DFT results

At the r2SCAN ΔSCF on r2SCAN+rVV10 geometries level, a surface Hf atom (bonded to 6 O, and to F of the adsorbate; 1.6 Å below the adsorbate-free surface's top heavy atom) beside reacted HF (split into F (on Hf) and H (on N)) on aminated (001) surface of monoclinic HfO$_{2}$ with 3.8 bridging NH$_{2}$ and 3.8 bridging OH groups per nm² (coverage = 0.95/nm2) (remark: its lab check passed, but had no case like this; the surface is metastable, as it has a lower form; its calibration, in a metal, may not carry over; other products may be lower; less sure for a transition metal in a compound) shows a Hf 4f7/2 binding energy (referenced to the vacuum level of the adsorbate-free surface, calibrated to one measured line) of 21.05 eV.